Computed values

1. Ti4TaV3C4 (space group R3m), Zr dopant on a Ti site (Zr_{Ti}) (site 2 of 2), 1 in every 8 substituted: PBEsol+DMFT largest paramagnetic-state d-shell local moment at long times 0.225 Bohr magnetons, highest instantaneous on-site magnetic moment of the d electrons 1.809 Bohr magnetons
2. Ca4FeO5 (space group I4/m), (100) surface, 14.7 Å film: PBEsol+DMFT largest paramagnetic-state d-shell local moment at long times 3.869 Bohr magnetons, highest instantaneous on-site magnetic moment of the d electrons 3.887 Bohr magnetons